{"formula": "NbPt6Ni2", "case": "(100) film, about 11 Å thick (on the ordered crystal's own axes), with Ir for the outermost Pt", "xc": "hybrid DFT (HSE06)", "calculated energy gap [eV]": 0.00}
{"formula": "Cu2Cr3SbS8", "sg": "R-3m, No. 166", "case": "neutral sulfur-on-copper antisite defect, pure-element reservoirs, 28-atom supercell", "xc": "DFT-PBEsol", "E_f [eV]": 2.30}
{"formula": "Fr4TeO5", "sg": "I4, No. 79", "case": "tellurium-site niobium, 1/4 substitution", "xc": "r2SCAN+D3(BJ)-ATM", "remark": "doubtful: the cell's symmetry or starting geometry may have kept it from a lower structure", "maximum spin magnetic moment on a single atom [μB]": 0.258}
{"formula": "TcPtO4", "sg": "P21/c", "xc": "SevenNet-0 (machine-learned potential)", "enthalpy of formation [eV/atom]": -1.01}
{"formula": "Ti2NbSb", "sg": "P4/mmm, No. 123", "xc": "DFT-PBEsol", "bulk modulus B [GPa]": 140}
{"formula": "TiTa2Ru4Al", "sg": "R-3m, No. 166", "case": "(11-20)-oriented surface, 10.9 Å slab", "xc": "r2SCAN+SOC", "remark": "doubtful: it includes the strain energy of another functional's geometry", "E_surf [J/m2]": 2.61}
{"formula": "In2TeSe", "sg": "R-3m, No. 166", "case": "selenium-site phosphorus, 14.3% P substitution", "xc": "OFR2", "DOS within ~0.4 eV of EF [states/eV per atom]": 0.430}
{"formula": "CaLu2O4", "sg": "Cmcm, No. 63", "case": "calcium-site antimony, 1/4 substitution", "xc": "DFT-PBEsol", "net μ_spin per cell [μB]": 1, "maximum spin magnetic moment on a single atom [μB]": 0.172}
{"formula": "Zr2PdGe2", "sg": "P4/mbm, No. 127", "case": "neutral germanium vacancy, periodic cell with 30 atoms", "xc": "DFT (r2SCAN)", "DOS within ~0.4 eV of EF [states/eV per atom]": 0.510}
{"formula": "Sr2Si (distrontium silicide)", "sg": "Pnma, No. 62", "case": "(110)-oriented surface, 8.6 Å slab", "xc": "DFT-PBEsol", "EA [eV]": 2.50}
{"formula": "Ga3N2As", "sg": "P63mc, No. 186", "case": "neutral gallium vacancy (next to 3 N), periodic cell with 48 atoms", "xc": "B3PW91", "remark": "doubtful", "net μ_spin per cell [μB]": 0.500, "maximum spin magnetic moment on a single atom [μB]": 0.093}
{"formula": "Mg4Rh5Zn", "sg": "P4/mmm", "case": "(110) surface, 8.7 Å film", "xc": "r2SCAN+SOC", "DOS within ~0.2 eV of EF [states/eV per atom]": 0.689}
{"formula": "Mg8N4HF3", "sg": "R-3m", "xc": "hybrid DFT (HSE06)", "cell volume per atom [A^3/atom]": 11.0}
{"formula": "RhPt8Al2", "sg": "C2/m", "case": "(001) surface, 11.8 Å film", "xc": "r2SCAN+SOC", "DOS within ~0.2 eV of EF [states/eV per atom]": 0.811}
{"formula": "Cs2SrMnBr6", "sg": "P-3m1, No. 164", "xc": "HISS", "calculated energy gap [eV]": 5.07}
{"formula": "Au2AgZn", "sg": "R-3m, No. 166", "xc": "DFT-PBEsol", "bulk modulus B [GPa]": 141}
{"formula": "BaSr3Ir2O9", "sg": "P-3m1, No. 164", "xc": "hybrid DFT (HSE06)", "maximum spin magnetic moment on a single atom [μB]": 1.183}
{"formula": "Mn2CoO6", "sg": "P-31m, No. 162", "case": "two-dimensional structure, 1 layer thick", "xc": "DFT (r2SCAN)", "maximum spin magnetic moment on a single atom [μB]": 2.894}
{"formula": "ScCuB", "sg": "Cmcm", "case": "(100) surface, 6.8 Å film", "xc": "r2SCAN+D3(BJ)-ATM", "work function Φ [eV]": 4.03}
{"formula": "CdGeO3 (cadmium metagermanate)", "sg": "C2/c, No. 15", "case": "(001)-oriented surface, 7.9 Å slab", "xc": "mBEEF", "EA [eV]": 5.41}
{"formula": "Pt2PdCu3", "sg": "P4/mmm, No. 123", "xc": "MS-B86bl", "DOS within ~0.2 eV of EF [states/eV per atom]": 1.027}
{"formula": "RhAsP", "sg": "P21, No. 4", "xc": "HSE12", "calculated lowest direct bandgap [eV]": 1.078}
{"formula": "Fe3Pt", "sg": "I4/mmm, No. 139", "xc": "DFT (r2SCAN)", "lowest zone-centre optic mode frequency (negative when imaginary) [cm-1]": 53.68}
{"formula": "CaRuO4", "sg": "I41, No. 80", "xc": "DFT-PBEsol", "maximum spin magnetic moment on a single atom [μB]": 0.796}
{"formula": "Ba2Zn2PAsO", "sg": "Cm", "case": "(010) surface, 6.1 Å film", "xc": "DFT-PBEsol", "ionization energy [eV]": 3.71}
{"formula": "YAuSi", "sg": "P-6m2, No. 187", "xc": "hybrid DFT (HSE06)", "DOS within ~0.4 eV of EF [states/eV per atom]": 0.436}
{"formula": "CoNiB", "sg": "Fdd2, No. 43", "case": "cobalt-site aluminum, 1/8 substitution", "xc": "DFT (r2SCAN)", "ΔE_sub [eV]": -0.28}
{"formula": "In6GaN7", "sg": "Imm2", "case": "neutral O interstitial, 28-atom cell, from the pure elements", "xc": "SCAN+rVV10", "remark": "doubtful: it includes the strain energy of another functional's geometry", "E_f [eV]": 0.16}
{"formula": "MnCo3Al2", "sg": "P4/mmm, No. 123", "case": "(101)-oriented surface, 10.7 Å slab", "xc": "DFT (r2SCAN)", "remark": "doubtful: the cell isn't fully relaxed", "work function Φ [eV]": 3.98}
{"formula": "Mg2Nb2O7", "sg": "P-1, No. 2", "case": "neutral interstitial niobium, pure-element reservoirs, 44-atom supercell", "xc": "mBEEF", "remark": "doubtful: it includes the strain energy of another functional's geometry", "E_f [eV]": 2.84}
{"formula": "4H-Ag", "sg": "P63/mmc", "case": "Mg substituting for Ag (site 1 of 2), 1 in 48", "xc": "DFT-PBEsol", "DOS within ~0.4 eV of EF [states/eV per atom]": 0.264}
{"formula": "ZrSb", "sg": "Cmcm, No. 63", "case": "(010)-oriented surface, 10.4 Å slab", "xc": "DFT (LDA)", "calculated energy gap [eV]": 0.00}